Simulation summary

crystal  space group  system  functional  average DOS within approximately ±0.4 eV of the Fermi level [states/eV per atom]
tetragonal Ca2AgIn5  I4/mmm, No. 139  neutral indium antisite on the silver site, cell size N_atoms = 32  HSE03  0.408